Simulation summary

crystal	symmetry	method	result
Lu2Rh3Cd	P-3m1	r2SCAN	plasma frequency 4.51 eV; rms Fermi velocity 8.37 ×10⁵ m/s; resistivity times mean free path 20.5 ×10⁻¹⁶ Ω m²; lowest plasma frequency 4.26 eV; highest plasma frequency 4.62 eV; resistivity times mean free path along best axis 19.7 ×10⁻¹⁶ Ω m²
Sn5Se7	C2/m	r2SCAN+rVV10	plasma frequency 1.41 eV; rms Fermi velocity 3.45 ×10⁵ m/s; resistivity times mean free path 94.8 ×10⁻¹⁶ Ω m²; lowest plasma frequency 0.73 eV; highest plasma frequency 2.16 eV; resistivity times mean free path along best axis 44.9 ×10⁻¹⁶ Ω m²
Sc3Al3C	Fd-3m	r2SCAN	plasma frequency 2.42 eV; rms Fermi velocity 2.49 ×10⁵ m/s; resistivity times mean free path 22.3 ×10⁻¹⁶ Ω m²
Sc6O5	C2/m	r2SCAN	plasma frequency 3.10 eV; rms Fermi velocity 3.10 ×10⁵ m/s; resistivity times mean free path 16.8 ×10⁻¹⁶ Ω m²; lowest plasma frequency 2.80 eV; highest plasma frequency 3.43 eV; resistivity times mean free path along best axis 14.1 ×10⁻¹⁶ Ω m²
Ti5SbP2	I4/mcm	r2SCAN	plasma frequency 2.26 eV; rms Fermi velocity 2.70 ×10⁵ m/s; resistivity times mean free path 28.0 ×10⁻¹⁶ Ω m²; lowest plasma frequency 1.93 eV; highest plasma frequency 2.81 eV; resistivity times mean free path along best axis 18.2 ×10⁻¹⁶ Ω m²
LaAg2In2	I4/mmm	r2SCAN	plasma frequency 5.18 eV; rms Fermi velocity 6.92 ×10⁵ m/s; resistivity times mean free path 13.3 ×10⁻¹⁶ Ω m²; lowest plasma frequency 4.11 eV; highest plasma frequency 5.63 eV; resistivity times mean free path along best axis 11.4 ×10⁻¹⁶ Ω m²
YPd9Zn2	P4/mmm	r2SCAN	plasma frequency 3.86 eV; rms Fermi velocity 3.10 ×10⁵ m/s; resistivity times mean free path 12.5 ×10⁻¹⁶ Ω m²; lowest plasma frequency 3.28 eV; highest plasma frequency 4.12 eV; resistivity times mean free path along best axis 11.2 ×10⁻¹⁶ Ω m²
CaLaAuSi3	Fmmm	r2SCAN	plasma frequency 3.03 eV; rms Fermi velocity 4.15 ×10⁵ m/s; resistivity times mean free path 23.9 ×10⁻¹⁶ Ω m²; lowest plasma frequency 2.62 eV; highest plasma frequency 3.67 eV; resistivity times mean free path along best axis 16.8 ×10⁻¹⁶ Ω m²